DFT results

Calculations on SiCl4 adsorbed on chlorinated α-Al2O3(0001), with 5.1 terminal Cl and 5.1 bridging OH per nm² (coverage 0.73 per nm², intact) with r2SCAN+rVV10 yield a net Bader charge on the adsorbate of 0.00 e and a vacuum level shift on adsorption of -0.01 eV.

Calculations on HNMe2 adsorbed on bare NiSi(010), in the setting Pnma, whose b is the shortest axis (coverage 0.89 per nm², intact) with r2SCAN+rVV10 (remark: the thin slab distorts; the surface is metastable, as it has a lower form) yield a net Bader charge on the adsorbate of -0.06 e and a work function change on adsorption of -1.05 eV.